Computed values

At the ωB97X-D3(BJ) level, gaseous GaCl2(SMe) (name: dichloro(methanethiolato)gallium) shows a r(Ga-Cl) (center to ligand) of 2.118 Å, a Ga–S separation of 2.156 Å, an angle Cl-Ga-Cl of 118 °, a minimum Cl-Ga-S angle of 120 ° and a largest Cl–Ga–S bond angle of 122 °.
According to ωB97X-D3(BJ), gaseous GaCl2(PH3)⁺ (singlet, cation of: dichloro(phosphine)gallium) has a r(Ga-Cl) (center to ligand) of 2.072 Å, a Ga–P separation of 2.397 Å, an angle Cl-Ga-Cl of 136 °, a minimum Cl-Ga-P angle of 111 ° and a largest Cl–Ga–P bond angle of 112 °.
At the ωB97X-D3(BJ) level, gaseous GaCl2(NEt2) (name: dichloro(diethylamido)gallium) shows a r(Ga-Cl) (center to ligand) of 2.125 Å, a Ga–N separation of 1.792 Å, an angle Cl-Ga-Cl of 119 ° and a ∠Cl–Ga–N of 121 °.
At the ωB97X-D3(BJ) level, gaseous GaCl(OiPr) (name: chloro(isopropoxo)gallium) shows a Ga–Cl separation of 2.161 Å, a Ga–O separation of 1.793 Å and a ∠Cl–Ga–O of 114 °.